First-principles data

According to WC, Mo3PtSe4Te4 (R3m) has a density of electronic states g(E) within roughly 0.4 eV on either side of the Fermi level of 0.391 states/eV per atom. According to DFT-PBEsol, SnNiPdTi (F4̄3m) has a density of electronic states g(E) within roughly 0.4 eV on either side of the Fermi level of 0.671 states/eV per atom. According to MACE-MPA-0 (machine-learned potential), W₅V₂ (C2/m) has a ΔEf of -0.09 eV/atom. According to DFT-r2SCAN, PdPtFe₂SiGe (P4mm) has a total magnetic moment per atom of 0.70 μB per atom. According to DFT-PBEsol, a Fe-for-Ni substitution in Al₃Ni₂PtCo₆ (P1̄) (1 in 4) has a unit-cell parameter a of 4.353 Å, a b of 5.106 Å, a unit cell dimension c of 6.693 Å, an average distance from the dopant site to its 12 nearest neighbors of 2.518 Å and an atomic volume change ΔΩ/Ω0 of 0.177 %. At the DFT-PBEsol level, the (010) surface plane of FeUSi (Pnma) (3.8 Å film) shows a WF of 4.29 eV. At the BEEF-vdW level, ZrNb5C5 (P-1) shows a density of electronic states g(E) within roughly 0.4 eV on either side of the Fermi level of 0.389 states/eV per atom. According to HISS, YBaNO (Pca2₁) has a calculated lowest direct bandgap of 3.364 eV.